DFT results

Crystal & Space group & Case & Functional & Remark & Bulk modulus [GPa] & experimental value \\
\hline
monoclinic SnCa$_2$GeSe$_4$ & P2/m & - & PBEsol & - & 55 & - \\
tetragonal CuAuCa$_2$ & P4/mmm & - & PBEsol & - & 51 & - \\
YAlO3 & P21/m & - & r2SCAN & - & 145 & YAlO3 (Pnma): bulk modulus = 192 GPa \\
ScZrNi4Al2 & P-6m2 & - & PBEsol & - & 146 & - \\
monoclinic Bi$_3$SbO$_2$S$_4$ & Cm & - & MACE-MPA-0+D3(BJ) (machine-learned potential) & - & 45 & - \\
rhombohedral GaYCO & R-3m & - & MACE-MPA-0 (machine-learned potential) & - & 133 & - \\
tetragonal ScYAs$_2$O$_8$ & I-4m2 & - & HISS & - & 156 & - \\
Cr3Si-type RhNb$_3$ & - & - & PBEsol & - & 220 & - \\
Na3Ir3SeS5 & Cm & - & PET-OMAD-S (machine-learned potential) & - & 68 & - \\
tetragonal Y$_2$O$_2$ClBr & P4mm & - & PBEsol & - & 36 & - \\
orthorhombic AlSrBaGe & Amm2 & - & PET-OMat-S (machine-learned potential) & - & 26 & - \\
MgCd4Se3S2 & C2 & - & PBEsol & - & 54 & - \\
hexagonal Al$_2$Ni$_3$Ca & P6/mmm & - & PBEsol & - & 115 & - \\
tetragonal GaY$_2$ & I4/mmm & - & MACE-MPA-0 (machine-learned potential) & - & 54 & - \\
trigonal Zn$_5$HgSe$_6$ & P3m1 & - & Stillinger-Weber (force field) & - & 62 & - \\
tetragonal Hf$_3$Se$_2$ & I4/mmm & - & rVV10 & - & 63 & - \\
monoclinic InCsTe$_2$ & C2 & - & PET-OMAD-S (machine-learned potential) & - & 9 & - \\
trigonal Mg$_2$SrAsP & P-3m1 & 2:2 superlattice & PET-MAD-S 1.6 (machine-learned potential) & - & 50 & - \\
tetragonal AgPd$_2$Lu & P4/mmm & - & HSE06 & - & 120 & - \\
RuGaGe & F-43m & - & HSE06 & - & 145 & - \\
monoclinic ScYC & P2/m & - & PET-OMat-S (machine-learned potential) & - & 64 & - \\
hexagonal GaInSc$_4$C$_2$ & P-6m2 & - & PBEsol & - & 92 & - \\
trigonal BeCaSbH & P3m1 & - & PET-OMAD-S (machine-learned potential) & - & 54 & - \\
orthorhombic AgAuZr$_2$ & Cmmm & - & HSE06 & doubtful: it relaxed to a cell whose proportions differ from the given one's by over 8% & 121 & - \\
monoclinic AlLaTe$_2$ & Pm & - & PET-OMat-S (machine-learned potential) & - & 47 & - \\
hexagonal CuAgSi & P-6m2 & - & SevenNet-0 (machine-learned potential) & doubtful: it relaxed to a cell whose proportions differ from the given one's by over 8% & 104 & - \\
monoclinic AuAgBr$_3$Cl & Cc & - & rVV10 & - & 23 & - \\
monoclinic ZnCd$_2$O$_3$ & Cc & - & PBEsol & - & 117 & - \\
Cu2Sn2AsBiSb2 & C2 & - & PET-MAD-S 1.6 (machine-learned potential) & - & 50 & - \\
cubic KCs$_3$H$_4$ & Pm-3m & - & PBEsol & - & 11 & - \\
trigonal Tc$_2$CaO$_8$ & P-3m1 & - & vdW-DF2 & - & 16 & - \\
hexagonal Ga$_2$Zn$_4$ZrSc & P-6m2 & - & MACE-MPA-0 (machine-learned potential) & - & 83 & - \\